At the r2SCAN on r2SCAN+rVV10 geometries level, an m-Hf0.5Zr0.5O2 (110) slab in vacuum (P21/c, 8 cation layers) (38 Å² surface cell with 1 × (3 O replaced with 2 N) on top and the same number on the bottom, alternating planes of Hf and Zr) (remark: not checked against measurements) shows a surface energy (mean of both faces, relative to the crystal and free NH3 and H2O at 0 K) of 3.65 J/m2, an energy relative to the bulk monoclinic (P21/c) phase and free NH3 and H2O at 0 K of 1087.8 meV per cation, an energy of the crystal that it was cut from relative to the bulk monoclinic (P21/c) phase of 0.3 meV per cation, an energy change from the bare film (per 3 O replaced by 2 N, taking up NH3 and giving off H2O, negative if favorable) of 4.943 eV and a magnitude of the difference between its faces' vacuum levels of 0.31 eV. At the r2SCAN+rVV10 level, wurtzite AlN with Mg on 25% of the cation sites and Zr on 25% of the cation sites, with the dopants confined to every second basal plane (stress-free, Al24Mg12Zr12N48 cell) shows a volume per cation site of 24.36 Å³, a c/a ratio of 1.563 and a mean internal parameter u of 0.3884. At the DD-RSH-CAM level, the point defect Co_{As} in monoclinic arsenic triselenide (occupying 4e with 3 Se neighbours at an average 2.42 Å) (remark: less sure for a partly filled d or f shell; this method missed its lab check) shows a transition level above valence band (+2/0) of 0.40 eV, a transition level below conduction band (+2/0) of 1.76 eV, a transition level above valence band (0/-1) of 0.43 eV and a transition level below conduction band (0/-1) of 1.72 eV. At the hybrid DFT (HSE06) level, F on O's site next to a vacancy of O in wurtzite BeO (P63mc) (in its lowest form at each charge) (remark: not checked against measurements) shows a relaxation volume (charge 0) of 1.7 Å³, a slope of the formation energy with tensile biaxial strain in the (001) plane (charge 0) of -66 meV/%, a slope of the formation energy with tensile strain under uniaxial stress along [100] (charge 0, minimum over orientations) of -69 meV/% and a slope of the formation energy with tensile strain under uniaxial stress along [100] (charge 0, maximum over orientations) of 39 meV/%.